With r²SCAN+D3(BJ)-ATM, we obtain for the neutral H interstitial in AlCu₅P in P4/mmm (28-atom cell, from the pure elements) a formation energy of 0.44 eV. Calculations on SnBe₃Ru₈Cr₄ in Pm3̄m with DFT-PBEsol yield a density of 9.756 g/cm³, a mean distance to the nearest neighbour of 2.480 Å, a lattice constant a of 5.827 Å, a mean distance from Sn to its 8 nearest neighbours of 2.610 Å and a mean distance from Be to its 8 nearest neighbours of 2.496 Å. Calculations on a neutral Mo antisite on the Al site (next to 6 Al, 3 Mo and 3 Nb) in AlMoNb₂C₂ in P3m1 (48-atom cell) with DFT-r2SCAN yield a density of states within about 0.4 eV of the Fermi level of 0.410 states/eV per atom. With BEEF-vdW, we obtain for a neutral La self-interstitial in Ir₃AgLa₂Ge₄ in C222 (30-atom cell) a density of states within about 0.4 eV of the Fermi level of 0.559 states/eV per atom. Calculations on a nanosheet of Bi₂S₂Te in R3̄m (1 layer) with r²SCAN+D3(BJ) yield an electron affinity of 4.79 eV. Calculations on the Cu₂AgNi (112̄0) surface in R3̄m (6.6 Å film) with DFT-r2SCAN yield a work function of 4.30 eV. With mBEEF, we obtain for CaYLuO4 in Cmc21 a calculated band gap of 3.77 eV. With DFT-r2SCAN, we obtain for the Fe₂V₃ (110) surface in P4/mmm (4.1 Å film) (remark: doubtful) a work function of 4.50 eV. With r²SCAN+rVV10, we obtain for InAlGaAs2Sb in P1 a volume of 26.3 Å³/atom. Calculations on NbCrSrBaO₆ in F4̄3m with PBEsol+SOC (remark: not the ground state) yield a net magnetic moment of 0.30 μB/atom. Calculations on Cd substituting for Al (3-fold site) in NiAl3 in Pnma (1 in 24) with DFT-HSE06 yield a substitution energy of 1.06 eV. With DFT-PBEsol, we obtain for the CrHfN (100) surface in P4/nmm (4.6 Å film) (remark: doubtful) a density of states within about 0.2 eV of the Fermi level of 0.651 states/eV per atom, a spin polarisation near the Fermi level of 30.93 % and a largest spin moment on one atom of 1.815 μB. Calculations on the (100) surface of Pt7SnSb2 in I4/mmm (7.9 Å film) with BEEF-vdW yield a calculated band gap of 0.00 eV. Calculations on NiCo₃Ti₂Si₄ in C222 with DFT (LDA) (remark: doubtful: it includes the strain energy of another functional's geometry) yield a formation energy of -0.71 eV/atom. Calculations on Sn₂Pt₉Co in P4/mmm with DFT-PBEsol (remark: not the ground state) yield a density of states within about 0.4 eV of the Fermi level of 0.826 states/eV per atom, a spin polarisation near the Fermi level of -33.73 % and a largest spin moment on one atom of 2.248 μB. Calculations on the Ti₂WSiC₄ (112̄0) surface in P3m1 (6.5 Å film) with DFT (LDA) yield an electron affinity of 3.79 eV. With r²SCAN+rVV10, we obtain for NiMg₄O₅ in C2/m (remark: doubtful) a hole mass (harmonic mean over directions) of 3.529 m_e. With DFT-PBEsol, we obtain for the (110) surface of Fe3Pt2Ni in P4/mmm (11.2 Å film) a net magnetic moment of 1.67 μB/atom. With r²SCAN+D3(BJ), we obtain for Cu₃Sr in R3̄m a density of states within about 0.2 eV of the Fermi level of 0.363 states/eV per atom and a mean Fermi velocity of 6.902 10⁵ m/s. With DFT-r2SCAN, we obtain for Pt replacing Rh (site 4 of 4) in Rh₉Nb₂Sc in P4/mmm (5.56% Pt) a density of states within about 0.4 eV of the Fermi level of 0.724 states/eV per atom. With DFT-r2SCAN, we obtain for Co2AlSiGe2 in P-4m2 a density of 6.319 g/cm³, a mean distance to the nearest neighbour of 2.385 Å, a mean distance from Si to its 4 nearest neighbours of 2.387 Å and a mean distance from Al to its 4 nearest neighbours of 2.387 Å. Calculations on the ZnRh₂Y₂ (010) surface in Immm (5.8 Å film) with DFT (LDA) (remark: doubtful: it includes the strain energy of another functional's geometry) yield a surface energy of 1.84 J/m2. Calculations on InRu₄Nb₃ in R3̄m with DFT-PBEsol yield a density of states within about 0.4 eV of the Fermi level of 0.995 states/eV per atom. With SOGGA11, we obtain for Li substituting for Zn in ZrTiZn4 in F-43m (1 in 16) (remark: doubtful) a net spin moment of the cell of 8.284 μB.